Calculated properties

compound  space group  system  experiment  functional  remark  result
Ta₂WMo₂  Fmm2  -  -  DFT (r2SCAN)  -  cell parameter a 3.202 angstrom; cell parameter along the b axis 4.599 angstrom; unit-cell edge length c 22.42 angstrom
TlNbOF4  C2  (100) surface, 13.9 Å film  -  HISS  doubtful: it includes the strain energy of another functional's geometry  surface energy per unit area 0.10 J m⁻²
Sc₂MoGa₅(100) surface  I4mm  12.3 Å thick layer  -  PET-OMAD-S (machine-learned potential)  -  surface energy per unit area 1.41 J m⁻²
Au8Cu  I4/mmm  (001) surface, 3.9 Å film  -  r2SCAN+D3(BJ)  doubtful: it includes the strain energy of another functional's geometry  surface energy per unit area 1.49 J m⁻²
Cs2NaYbCl6  Fm-3m  Br substituting for Cl, 1 in 24  -  DFT (r2SCAN)  -  DOS near E_F (about ±0.4 eV) 1.549 states/eV per atom
YCu₄P₂  P4₂/mnm  neutral Cu-on-Y antisite defect (Cu_{Y}), 28-site supercell, all Δμ = 0 relative to the elemental phases  -  DFT-LDA  doubtful: it includes the strain energy of another functional's geometry  E_form 4.45 eV
YSeF  P63/mmc  (11-20) surface, 7.9 Å film  -  HISS  -  E_vac − E_CBM 2.97 eV
ScNi₄Au  F4̄3m  -  a = 6.828 Å (MgSnCu4 type, X-ray powder diffraction)  DFT (r2SCAN)  -  cell parameter a 6.755 angstrom
cubic titanium disulphide  Fd3̄m  Hf substituting for Ti (Hf_{Ti}), site fraction 1/16  -  mBEEF  doubtful: it includes the strain energy of another functional's geometry  substitution energy E_sub -0.84 eV
InSb4Te7  P-3m1  -  -  MS0  -  DOS near E_F (about ±0.4 eV) 0.254 states/eV per atom
Cu₂ZnSiS₂Se₂  P1  -  -  B3LYP  -  computed band gap E_g 2.39 eV
InFe3Ir4O14  R-3m  -  -  DFT (PBEsol)  not the ground state; doubtful: the cell and its end members may not have kept one structure  enthalpy of mixing ΔH_mix from the Fd3̄m end members In₂Ir₂O₇ and Fe₂Ir₂O₇ -2.958 meV atom⁻¹
Au₄Si  C222₁  Ge substituting for Si (Ge_{Si}), site fraction 1/6  -  DFT (PBEsol)  -  substitution energy E_sub 0.50 eV
Ni₇Al(100) surface  I4/mmm  3.5 Å thick layer  -  hybrid DFT (HSE06)  doubtful: the cells may be in different spin or electronic states, so their differences needn't come from the stated change  DOS near E_F (about ±0.2 eV) 0.288 states/eV per atom; spin polarization near E_F -12.79 %; largest single-site spin moment (m_max) 0.937 μ_B
MgPrGa(101̄0) surface  P6̄2m  6.4 Å thick layer  -  DFT (PBEsol)  -  surface energy per unit area 1.19 J m⁻²
Zr₂Ta₃Ir  P6₃/mmc  neutral Ta-on-Ir antisite defect (Ta_{Ir}), supercell of 36 atoms  -  DFT (r2SCAN)  doubtful: the average over energy may be far from the value at the Fermi level itself, and can even change the other way  DOS near E_F (about ±0.4 eV) 0.708 states/eV per atom